Simulation summary

## Nb3Ni2Si (space group Imma), (100) surface, no spin
r²SCAN results
surface energy: 2.40 J/m²

## tetragonal Al$_{3}$CuPN$_{5}$ (space group I-42m, tetragonal)
DD-r²SCANH with spin-orbit coupling results
theoretical band gap: 3.43 eV

## triclinic MgV$_{2}$Si$_{4}$O$_{11}$HF (space group P-1, triclinic), neutral vacant Si site
r²SCAN+U results
change of the net moment by a vacancy: 2 μB

## monoclinic Ta$_{32}$Se$_{5}$S$_{8}$ (space group C2/m, monoclinic)
r²SCAN+rVV10 results
resistivity times mean free path: 29.5 10⁻¹⁶ Ω m²
resistivity times mean free path, along the best axis: 18.3 10⁻¹⁶ Ω m²
resistivity times mean free path, along the worst axis: 52.4 10⁻¹⁶ Ω m²
spin polarisation of the current, negative for the minority spin: 0.00 %

## rhombohedral Th$_{7}$Na$_{6}$GeF$_{30}$ (space group R-3, rhombohedral)
r²SCAN results
density: 6.59 g/cm³
energy above competing phases: 22 meV/atom
cohesive energy: 5.66 eV/atom

## tetragonal strontium molybdate
r²SCAN+rVV10 results
shear modulus: 37 GPa
Young's modulus: 96 GPa
measured: shear modulus 33 GPa, Young's modulus 87 GPa

## cubic BiSm$_{3}$O$_{6}$ (space group Ia-3, cubic)
HSEsol results
remark: 4f moments left out
magnetic moment: 0.00 μB per atom

## tetragonal WY$_{2}$N$_{2}$ (space group P4/nmm, tetragonal), dilute O impurity
r²SCAN results
heat of solution of O on N's site: -6.85 eV
heat of solution of O on N's site at saturation: 0.09 eV
change of volume by one atom of O on N's site: -2.1 Å³

## cubic Mg$_{3}$NF$_{3}$ (space group Pm-3m, cubic)
r²SCAN results
formation energy: -2.84 eV per atom

## tetragonal ordered Na$_{0.5}$Li$_{2.5}$Co$_{4}$Al$_{5}$ (space group P4mm, tetragonal)
r²SCAN results
volume: 14.3 Å³ per atom

## cubic AlZn$_{15}$Ir$_{16}$Os$_{16}$Ta$_{16}$ (space group I-43m, cubic)
r²SCAN results
bulk modulus: 279 GPa

## tetragonal AlThLa$_{2}$C (space group P4/mmm, tetragonal)
GGA-PBEsol results
formation energy: -0.17 eV per atom

## orthorhombic GaCuTeSe (space group I2$_{1}$2$_{1}$2$_{1}$, orthorhombic)
r²SCAN+rVV10 results
formation energy: -0.42 eV per atom

## BiSbO2S (space group Pnma)
r²SCAN+D4 results
magnetic moment: 0.00 μB per atom

## γ-indium monoselenide (space group R3m, rhombohedral), Li interstitial
the study of a defect (r²SCAN+rVV10, against HSE06's band edges) results
defect's formation energy in mid-gap, under the growth that favours it: 0.12 eV
interstitial's formation energy in mid-gap, from its element: -1.37 eV

## trigonal Hg$_{2}$MgTe$_{3}$ (space group P3m1, trigonal)
the study of doping limits (r²SCAN+rVV10, against HSE06's band edges) results
p-type doping limit above the valence-band top: -0.10 eV
n-type doping limit below the conduction-band bottom: -0.41 eV

## Be2SiC2 (space group Pmm2), interstitial H
r²SCAN results
binding energy of one added H atom: -2.09 eV
volume that one added H atom takes up: 2.3 Å³
change of the cell's net moment with one H atom added: 0.00 μB

## trigonal Hf$_{2}$GeAsS$_{4}$ (space group P-3m1, trigonal)
DD-r²SCANH with spin-orbit coupling results
theoretical band gap: 1.04 eV

## Hf10Ga3PbSnC6 (space group P3m1)
r²SCAN results
formation energy: -0.83 eV per atom

## rhombohedral Ru$_{3}$Sr$_{5}$H$_{16}$ (space group R3m, rhombohedral)
r²SCAN results
shear modulus: 33 GPa
Young's modulus: 82 GPa

## AgMg2AlS4 (space group I-42m)
HSE results
theoretical least direct gap: 3.79 eV

## monoclinic SnGa$_{2}$ZnN$_{4}$ (space group Pc, monoclinic)
HSE results
theoretical least direct gap: 2.14 eV
theoretical band gap with spin-orbit coupling: 2.14 eV

## Nb5Tl2Te2 (space group P4/nmm)
GGA-PBEsol results
formation energy: -0.17 eV per atom

## CaSn2Cl6 (space group P42/mnm)
r²SCAN+rVV10 results
formation energy: -1.69 eV per atom